Simulation summary

Within r²SCAN+rVV10 and r²SCAN, ordered AuSe0.5S0.5 (Cm) is found to have a stiffness coefficient c44 of 18.6 GPa, a stiffness coefficient c55 of 16.9 GPa, a stiffness coefficient c66 of 4.7 GPa, a stiffness coefficient c15 of -11.4 GPa, a stiffness coefficient c25 of 5.6 GPa and a stiffness coefficient c35 of -6.4 GPa.